Calculated properties

* low-cristobalite AlPO₄ (C222₁, No. 20), (110) face, 5.1 Å thick film: LAK (remark: doubtful: it includes the strain energy of another functional's geometry) surface energy σ 0.8 J m-2
* YTaN₂O (Pnma, No. 62), (100) face, 11.4 Å thick film: DFT (PBEsol) ionization potential 5.6 eV
* Cd₄As₅P₃ (P1, No. 1): mTASK calculated bandgap energy 2.2 eV
* TaRu₅Si₄ (P4/mmm, No. 123), (110) face, 6.2 Å thick film: HISS calculated bandgap energy 0.0 eV
* RuSn3Pb5 (Amm2): MACE-MPA-0 (machine-learned potential) bulk elastic modulus 45 GPa
* Mg₃BN₃ (P4/mmm, No. 123), In_{B} center, 1 out of 8: DD-PBE0 calculated E_gap (HOMO-LUMO) 1.620 eV
* HfRu3C (Pm-3m), B substituting for C, 1 in 8: DFT (PBEsol) ΔE_sub -0.7 eV
* Ti4RuCoCu2 (P4mm): PET-OMat-S (machine-learned potential) Hill shear modulus 64.98 GPa, Young's modulus (Voigt–Reuss–Hill average) 169.8 GPa, elastic stiffness coefficient c11 217.0 GPa, elastic stiffness coefficient c12 119.3 GPa, elastic stiffness coefficient c13 108.0 GPa, elastic stiffness coefficient c33 209.9 GPa
* mohite (Cu₂SnS₃), I_{S} center (site 3 of 3), 1 out of 18: DFT (PBEsol) (remark: doubtful: it includes the strain energy of another functional's geometry) ΔE_sub 0.7 eV
* HfNb2Sn (P21/m), (100) surface, 12.7 Å film: r2SCAN meta-GGA E_vac − EF 3.8 eV
* YVO4 (I41/amd), Al substituting for V, 1 in 6: DD-r2SCANH calculated largest gap near EF 2.770 eV, calculated E_gap (HOMO-LUMO) 0.000 eV, net magnetic moment of the simulation cell (spin only) 2 μB, largest local spin magnetic moment μ_spin 0.425 μB; vs measured: undoped YVO4 (I41/amd): optical gap = 4.0 eV (absorption edge, approximate)
* V₂Co₃ (P2₁/m, No. 11): DFT (PBEsol) lattice constant a 4.292 Å, b-axis length 4.045 Å, length of lattice vector c 6.720 Å, density 8.368 g/cc, nearest-neighbor distance averaged over all atoms 2.361 Å, average distance d_avg from Co to the 12 nearest atoms 2.495 Å
* alpha-MoB₂ (P6/mmm, No. 191), Al_{Mo} center, 1 out of 8: DFT-LDA electronic density of states near the Fermi level (within about 0.4 eV) 0.430 states/eV per atom
* TiNb2Mn3 (P4/mmm), (110) surface, 4.2 Å film: PBEsol+DMFT largest screened d-shell local moment in the paramagnetic phase 1.101 μB, max. instantaneous d moment 2.271 μB, mass enhancement m*/m 1.869
* VWSi₄ (P4/mmm, No. 123), (101) face, 8.8 Å thick film: r2SCAN meta-GGA nearest-neighbor distance averaged over all atoms 2.516 Å, height difference between the highest and lowest nuclei in the film 7.598 Å, shortest interatomic contact 2.472 Å
* Co3Pt2Al, (110) film, about 8 Å thick ({110} on the underlying tetragonal axes), with Mn for the outermost Al: DFT (PBEsol) nearest-neighbor distance averaged over all atoms 2.460 Å, out-of-plane distance between the outermost atoms 5.998 Å, dNN between a substituted site and the rest of the film 2.455 Å
* TaWMo₂ (P4/mmm, No. 123), Ta_{W}× center, 32 atoms/cell: r2SCAN-L electronic density of states near the Fermi level (within about 0.4 eV) 0.496 states/eV per atom
* La4AuBr5 (C2/m), (010) surface, 4.1 Å film: HSE06 hybrid DFT electron affinity 2.6 eV
* NbRh2Al3 (P4/mmm): DFT (PBEsol) formation energy -0.8 eV per atom
* Ru₆RhAl₇ (P4/mmm, No. 123): PET-OMat-S (machine-learned potential) Hill shear modulus 98.73 GPa, Young's modulus (Voigt–Reuss–Hill average) 253.2 GPa, elastic stiffness coefficient c11 291.9 GPa, elastic stiffness coefficient c12 143.9 GPa, elastic stiffness coefficient c13 144.9 GPa, elastic stiffness coefficient c33 293.9 GPa
* Zr2Nb2Ta4Si3Ge (I4mm): DFT (PBEsol) cell volume per atom 17 Å³ per atom
* ScSCl (Pmmn, No. 59), ultrathin sheet, 1 ML: SevenNet-0+D3(BJ) (machine-learned potential) energy of cleavage 0.2 J m-2
* In₂GeS (I4̄2d, No. 122), (110) face, 6.3 Å thick film: TASK ionization potential 4.8 eV
* Hf3Zr4CN6 (P1), B substituting for N (site 1 of 6), 1 in 12: DFT-LDA electronic density of states near the Fermi level (within about 0.4 eV) 0.283 states/eV per atom